Calculated properties

At the transition-state theory on r²SCAN+rVV10 level, the reaction Ru(EtCp)2 → C14H17Ru* + H* (by C-H scission; Ru(EtCp)2 = bis(ethylcyclopentadienyl)ruthenium) at a full inhibitor layer of benzotriazole (bound by benzotriazole → C6H4N3* + ½ H2; 4.7 per nm²), less one molecule per cell, on bare Cu(111) (1.48 nm² cell, gas at 10 Pa) (remark: not checked against measurements; the inhibitors move aside, over an unknown barrier; with estimated vibrations) shows an Arrhenius activation energy of the reaction from the adsorbed state at 250 °C of 2.47 eV, a log10 of the forward prefactor in s⁻¹ at 250 °C, with the adsorbed state as the initial state of 13.9, a log10 k<sub>fwd</sub> (k<sub>fwd</sub> in s⁻¹, adsorbed reactant) at 250 °C of -10.0, a log10 of the backward rate constant (s⁻¹) at 250 °C of 8.0 and a log10 of the reactive uptake coefficient at 250 °C of -22.7.
According to HSE06-D3(BJ)//r²SCAN+rVV10, the reaction O-Hf(NEtMe)3* → O-HfH(NEtMe)2* + MeN=CHMe (β-hydride elimination; following O-H* + Hf(NEtMe)4 → O-Hf(NEtMe)3* + HNEtMe; the grafted Hf is bonded to one O and one OH of the surface) on α-cristobalite SiO2(101) with 4.9 single silanols per nm² (1.63 nm² cell) (remark: not checked against measurements) has a reaction energy ΔE<sub>r</sub> to the isolated products of 2.24 eV, a best-site reaction energy, products separated of 2.11 eV, a ΔE(ads. products), pre-desorption reaction energy of 1.32 eV and a desorption energy of the gaseous product of 0.92 eV.